Simulation summary

compound & space group & case & theory & remark & γ$_{surf}$ [J/m²] \\
\hline
WC-type HfS & P$\bar{6}$m2, #187 & (11$\bar{2}$0)-oriented surface, slab thickness = 8.4 Å & MACE-MPA-0 (machine-learned potential) & - & 1.25 \\
tetragonal LaCoGeN & P4/nmm, #129 & (100)-oriented surface, slab thickness = 7.6 Å & DFT (PBEsol) & - & 1.56 \\
hexagonal TiCrAs & P$\bar{6}$2m, #189 & (10$\bar{1}$0)-oriented surface, slab thickness = 17.0 Å & DFT (PBEsol) & - & 2.32 \\
tetragonal Ir$_3$Ga$_2$Al & P4/mmm, #123 & (101)-oriented surface, slab thickness = 8.6 Å & PET-MAD-S 1.6 (machine-learned potential) & - & 2.31 \\
hexagonal Y$_2$Fe$_3$Si & P6$_3$/mmc, #194 & (10$\bar{1}$0)-oriented surface, slab thickness = 8.8 Å & HSE06 hybrid DFT & doubtful: it includes the strain energy of another functional's geometry & 1.00 \\
rhombohedral CaHfO$_3$ & R$\bar{3}$, #148 & (10$\bar{1}$1)-oriented surface, slab thickness = 9.1 Å & r²SCAN+D3(BJ) & - & 1.62 \\
HfTaC2 & P4/nmm & (110) surface, 6.8 Å film & r²SCAN+SOC & doubtful: it includes the strain energy of another functional's geometry & 1.68 \\
rhombohedral Mg$_4$Au$_2$In & R$\bar{3}$m, #166 & (10$\bar{1}$1)-oriented surface, slab thickness = 4.0 Å & r²SCAN+SOC & doubtful: it includes the strain energy of another functional's geometry & 0.90 \\